Task: estimate the r2SCAN+U result for Sr3Co2IrO9 in C2.
Answer: conduction-band effective mass 1.50 m_e

Task: estimate the r2SCAN+U result for LaBiZnFeO6 in Pc.
Answer: conduction-band effective mass 2.50 m_e

Q: What does r2SCAN+rVV10 give for Rb2NaScAt6 in Fm-3m, cubic?
A: The conduction-band effective mass is 2.60 m_e.

Q: What does r2SCAN+rVV10 give for C9H7CrNO3 in P-1, triclinic?
A: The conduction-band effective mass is 7.60 m_e.

Task: estimate the DFT (r2SCAN) result for InTa(PO4)2(SO4) in Cc, monoclinic.
Answer: conduction-band effective mass 4.20 m_e

Q: What does DFT (r2SCAN) give for cuspidine-type La4Ga2O9?
A: The conduction-band effective mass is 0.57 m_e.

Task: estimate the DFT (r2SCAN) result for Na4Y3BiO8 in R-3m, rhombohedral.
Answer: conduction-band effective mass 2.90 m_e

Task: estimate the r2SCAN+rVV10 result for BaEuSiS4 in P21/m.
Answer: conduction-band effective mass 0.86 m_e

Q: What does r2SCAN+rVV10 give for CsLi2Cl2F in Cmcm, orthorhombic?
A: The conduction-band effective mass is 0.49 m_e.

Task: estimate the r2SCAN+rVV10 result for TlCd3Cl7 in C2/m, monoclinic.
Answer: conduction-band effective mass 0.65 m_e

Task: estimate the r2SCAN+rVV10 result for Y2MgSe4 in Pnma, orthorhombic.
Answer: conduction-band effective mass 0.66 m_e

Task: estimate the r2SCAN+rVV10 result for AgTcBr5 in C2/c, monoclinic.
Answer: conduction-band effective mass 1.10 m_e